Computed values

formula, space group, case, method, remark, result, measured
trigonal BiCs₃SbBr₉, P3m1, -, PW91, doubtful: it includes the strain energy of another functional's geometry, mixing energy relative to Cs₃Sb₂Br₉ and Cs₃Bi₂Br₉ in the P-3m1 structure -0.199 meV per atom, -
orthorhombic ordered Hf₀.₂₅Zr₀.₅Ti₀.₂₅S₂, Amm2, "2D sheet, 1 ML", PBE+D3(BJ), -, ionization potential (IP) 6.4 eV, -
tetragonal HgLi₂I₄, P-42m, "neutral point defect V_{Li}, 28-atom supercell, elemental reference states", PBE, -, defect formation enthalpy ΔH_f 3.3 eV, -
(001)-oriented rock-salt scandium(III) nitride surface, Fm-3m, 6.8 Å thick, r2SCAN, doubtful: it includes the strain energy of another functional's geometry, specific surface energy 1.4 J/m², -
Na2CuAgCo4O8, P-1, -, revPBE, -, highest phonon frequency at q = 0 for the cell used in the calculation 528.7 cm-1; mixing energy relative to NaAgCo₂O₄ and NaCuCo₂O₄ in the C2/m structure 8.711 meV per atom, -
In4GaAs5, R3m, "(11-20) surface, 6.4 Å film", WC, -, ionization potential (IP) 4.9 eV, -
orthorhombic Ti₈CN₇, Cmmm, -, PBE, -, DOS near E_F (about ±0.4 eV) 0.399 states/eV per atom, -
aluminium nitride, -, "point defect Se_{N}, +0.75% biaxial strain in the (0001) plane, 1/18 doping", PBEsol, -, substitution energy E_sub 5.7 eV, -
hexagonal FeHfGe, P-62m, -, PBEsol, doubtful, electron spin polarization in an energy window around E_F -7.73 %; largest on-site spin moment 0.273 Bohr magnetons, -
tetragonal ordered KTa₀.₅Nb₀.₅O₃, P4/mmm, -, PBE, -, computed largest gap near E_F 1.626 eV; computed HOMO-LUMO gap 1.626 eV, KTa0.5Nb0.5O3 (alloy): band gap = 3.6 eV
(10-10)-oriented trigonal NiCo₂Si₆ surface, P-3m1, 13.1 Å thick, PBE, doubtful: it includes the strain energy of another functional's geometry, specific surface energy 1.9 J/m², -
(001)-oriented BC8 carbon surface, -, 6.7 Å thick hydrogen-passivated film, HSE06@PBE, -, ionization potential (IP) 4.2 eV, -
ZnFeTe2, P-3m1, "(11-20) surface, 4.2 Å film", PBE, doubtful: it includes the strain energy of another functional's geometry, specific surface energy 0.2 J/m², -
(110)-oriented orthorhombic PdCo₃ surface, Pmmm, 4.1 Å thick, MACE-MPA-0 (machine-learned potential), -, specific surface energy 1.7 J/m², -
rhombohedral ordered Ga₁.₅Al₀.₅O₃, R3, -, PBE, -, volume per atom 10 A^3/atom, -
cubic ordered Mg₀.₅Zn₀.₅Ga₂O₄, F-43m, "neutral point defect Zn_{Ga}, 28-atom supercell, elemental reference states", MACE-MPA-0 (machine-learned potential), -, defect formation enthalpy ΔH_f 2.5 eV, -